Computed values

Calculations on Si solute in CuAl$_2$ [No. 140] (rich limits set by the pure elements or spontaneous vacancies, ignoring other compounds) with r²SCAN (remark: this method missed its lab check; this route is in doubt) yield an equilibrium activation energy for diffusion by the Al vacancy mechanism, relative to its most stable site (Cu-rich limit) of 1.85 eV and an equilibrium activation energy for diffusion by the Al vacancy mechanism, relative to its most stable site (Al-rich limit) of 2.16 eV. With PBEsol on r²SCAN geometries, we obtain for Au solute in Al$_3$Sc [No. 221] (rich limits set by the pure elements or spontaneous vacancies, ignoring other compounds) (remark: the same calculation in r2SCAN missed its lab check) an equilibrium activation energy for diffusion by the Al vacancy mechanism, relative to its most stable site (Al-rich limit) of 2.82 eV and an equilibrium activation energy for diffusion by the Al vacancy mechanism, relative to its most stable site (Sc-rich limit) of 2.19 eV.